Calculated properties

DFT-r2SCAN gives Ga2GeMg6 in #189 a density ρ of 3.27 g/cm3, a decomposition energy (negative if stable) of 52 meV atom⁻¹, an energy of cohesion of 2.37 eV/atom and an electronic DOS g(EF) of 0.31 per eV per atom.
DFT-r2SCAN gives magnesium chloride hydroxide in #160 a magnetic moment of 0.00 μB/atom.